Simulation summary

[B3LYP-D4/C-PCM] first intermediate in the aqueous cleavage of the Ge-O bond of Ge(OH)3-OSiH3 (a cluster model of SiGe's oxide) by water, 4 further explicit waters, in pure water, associative path; at this point: adduct: length of the Ge–O bond to the leaving group = 1.822 Å